Simulation summary

Ca-Ni compound Ca2Ni3 (space group R-3m), (0001)-oriented surface by r²SCAN => electron work function 3.00 eV
Y-Rh compound YRh2 (space group P6_3/mmc), (11-22)-oriented surface by r²SCAN => electron work function 3.69 eV
Sr-Mg-Pd compound SrMgPd (space group Pnma), (101)-oriented surface by r²SCAN => electron work function 2.62 eV
RuIr3O8 (space group Immm), (211) surface by r²SCAN => electron work function 5.32 eV
Li-Ga compound Li8Ga (space group I4/mmm), (110)-oriented surface by r²SCAN => electron work function 3.11 eV
platinum manganese (MnPt) (space group Pnma), (010)-oriented surface by r²SCAN => electron work function 4.82 eV
AcTe3 (space group Cmcm), (010) surface by vdW-DF-cx => electron work function 5.28 eV
Pd2Cu3Hg2 (space group I4mm), (110) surface by r²SCAN => electron work function 4.61 eV